Within r2SCAN+rVV10, C22H24N2NiO8 (P-1) is found to have a valence band effective density of states Nv at 300 K of 7e+20 cm^-3, a splitting between the top valence band and the next same-spin band of 0.23 eV and an energy distance to the opposite-spin VBM of 0.21 eV.